Computed values

ZrTi3Si2Ge2 [#6], biaxially strained by -1.6% in the (010) plane; LDA; electronic density of states near the Fermi level (within about 0.2 eV) 0.419 states/eV per atom
WMoP3Bi [#8]; WC; electronic density of states near the Fermi level (within about 0.2 eV) 0.203 states/eV per atom
Li2PtIn intermetallic [#216]; LDA; electronic density of states near the Fermi level (within about 0.2 eV) 0.342 states/eV per atom; mean Fermi velocity ⟨v_F⟩ 8.967 10⁵ m/s
CaAlGe (calcium aluminum germanide) [#187]; r2SCAN; electronic density of states near the Fermi level (within about 0.2 eV) 0.327 states/eV per atom; mean Fermi velocity ⟨v_F⟩ 6.976 10⁵ m/s
Ni5In4Sn intermetallic [#8], keeping the Cu5In4Sn lattice; LDA; electronic density of states near the Fermi level (within about 0.2 eV) 0.773 states/eV per atom
HgAsSe2 [#166], keeping the HgSbSe2 lattice; PBEsol; electronic density of states near the Fermi level (within about 0.2 eV) 0.537 states/eV per atom; mean Fermi velocity ⟨v_F⟩ 6.349 10⁵ m/s
Ni2Ge (nickel germanide) [#194], under 1.5 GPa; PBEsol; electronic density of states near the Fermi level (within about 0.2 eV) 0.603 states/eV per atom
TiTlAlAs2 (titanium thallium aluminum arsenide) [#115]; PBEsol; electronic density of states near the Fermi level (within about 0.2 eV) 0.713 states/eV per atom
InPtAgGa [F-43m]; PBE (remark: doubtful); electronic density of states near the Fermi level (within about 0.2 eV) 0.246 states/eV per atom
rock-salt CdSe; WC (remark: doubtful); electronic density of states near the Fermi level (within about 0.2 eV) 0.162 states/eV per atom
ZnAg3 intermetallic [#194]; LDA; electronic density of states near the Fermi level (within about 0.2 eV) 0.230 states/eV per atom
Nb2PtCu intermetallic [#123], keeping the Zr2PtCu lattice; LDA (VWN); electronic density of states near the Fermi level (within about 0.2 eV) 1.313 states/eV per atom; mean Fermi velocity ⟨v_F⟩ 2.555 10⁵ m/s
NiAl intermetallic [#166], biaxially strained by +1.6% in the (0001) plane; PBEsol; electronic density of states near the Fermi level (within about 0.2 eV) 0.402 states/eV per atom; mean Fermi velocity ⟨v_F⟩ 6.401 10⁵ m/s
ZrTiMo2Si4 [Pmm2]; r2SCAN; electronic density of states near the Fermi level (within about 0.2 eV) 0.528 states/eV per atom
PdH [Fm-3m], +1.6% biaxial strain in the (001) plane; r2SCAN; electronic density of states near the Fermi level (within about 0.2 eV) 0.230 states/eV per atom; mean Fermi velocity ⟨v_F⟩ 7.888 10⁵ m/s; strain-induced change in total energy 1.135 meV per atom; average in-plane stress (σ_xx + σ_yy)/2 (tensile > 0) 1.246 GPa
Nb5C2N3 [#166], biaxially strained by -1.2% in the (0001) plane; PBEsol; electronic density of states near the Fermi level (within about 0.2 eV) 0.424 states/eV per atom; strain-induced change in total energy 4.987 meV per atom; average in-plane stress (σ_xx + σ_yy)/2 (tensile > 0) -6.326 GPa
HfZrN [Cmmm], +2% uniaxial strain along [010]; PBEsol; electronic density of states near the Fermi level (within about 0.2 eV) 0.469 states/eV per atom; strain-induced change in total energy 5.756 meV per atom; σ (uniaxial, tension positive) 5.900 GPa
Pd2GeSi [#11], +0.75% [010] uniaxial strain; LAK; electronic density of states near the Fermi level (within about 0.2 eV) 0.255 states/eV per atom
Mn2NiMgAl4 intermetallic [#47]; PBE; electronic density of states near the Fermi level (within about 0.2 eV) 0.476 states/eV per atom; spin polarization near E_F 1.58 %; largest local spin magnetic moment μ_spin 2.547 Bohr magnetons
Sn2CS2 [#139]; LDA (VWN); electronic density of states near the Fermi level (within about 0.2 eV) 0.280 states/eV per atom
RuGe2 (ruthenium germanide) [#225], keeping the RuCu2 lattice; PBE; electronic density of states near the Fermi level (within about 0.2 eV) 0.722 states/eV per atom
HfNb3Si4 (hafnium niobium silicide) [#47]; PBE; electronic density of states near the Fermi level (within about 0.2 eV) 0.462 states/eV per atom
FeNbSe4 (iron niobium selenide) [#187], biaxially strained by -2.4% in the (0001) plane; LDA; electronic density of states near the Fermi level (within about 0.2 eV) 0.717 states/eV per atom; spin polarization near E_F -8.41 %; largest local spin magnetic moment μ_spin 1.498 Bohr magnetons
AgPO2 [#99]; r2SCAN; electronic density of states near the Fermi level (within about 0.2 eV) 0.061 states/eV per atom
Sr2MnFeO6 (strontium manganese iron oxide) [#123]; PBE; electronic density of states near the Fermi level (within about 0.2 eV) 0.208 states/eV per atom; spin polarization near E_F 30.78 %; largest local spin magnetic moment μ_spin 2.915 Bohr magnetons
HfOsSi (hafnium osmium silicide) [#189]; PBEsol (remark: doubtful: the average over energy may be far from the value at the Fermi level itself, and can even change the other way); electronic density of states near the Fermi level (within about 0.2 eV) 0.430 states/eV per atom
WTiO4 (tungsten titanium oxide) [#65], under 8 GPa; WC; electronic density of states near the Fermi level (within about 0.2 eV) 0.560 states/eV per atom
CsBaSb4 [Pm], -0.5% biaxial strain in the (100) plane; revPBE+D3(BJ); electronic density of states near the Fermi level (within about 0.2 eV) 0.281 states/eV per atom; strain-induced change in total energy 0.161 meV per atom; average in-plane stress (σ_xx + σ_yy)/2 (tensile > 0) -0.166 GPa
Mn [#225]; rSCAN (remark: doubtful); electronic density of states near the Fermi level (within about 0.2 eV) 1.390 states/eV per atom; mean Fermi velocity ⟨v_F⟩ 4.117 10⁵ m/s
NbMo intermetallic [#221]; PBE; electronic density of states near the Fermi level (within about 0.2 eV) 0.582 states/eV per atom; mean Fermi velocity ⟨v_F⟩ 8.497 10⁵ m/s; Hill-averaged shear modulus G_H 81.12 GPa; aggregate Young's modulus Y (VRH) 216.1 GPa; E − E(P2/m) -59.35 meV per atom; polycrystalline Poisson's ratio ν (Hill average) 0.332
NbMoTe4 (niobium molybdenum telluride), 2D sheet; PBEsol; electronic density of states near the Fermi level (within about 0.2 eV) 0.756 states/eV per atom
Hf2TiNb2N5 (hafnium titanium niobium nitride) [#71], biaxially strained by +1.5% in the (010) plane; PBE; electronic density of states near the Fermi level (within about 0.2 eV) 0.440 states/eV per atom; strain-induced change in total energy 9.776 meV per atom; average in-plane stress (σ_xx + σ_yy)/2 (tensile > 0) 9.046 GPa